formula & system & theory & remark & reaction barrier measured from the adsorbed initial state [eV] & transition-state energy minus the sum of the isolated reactant energies [eV] & energy barrier for the reverse reaction [eV] \\
\hline
low-cristobalite SiO2(101) carrying 4.9 single silanol (≡Si–OH) sites per nm² & etch step (*O)3SiF + HF(g) → (*O)2SiF2 + *OH (HF breaking the Si-O back bond; biaxially strained by -4%), A_cell = 1.50 nm² & r²SCAN+rVV10 & this method missed its lab check on barriers & 1.62 & 0.91 & 0.77 \\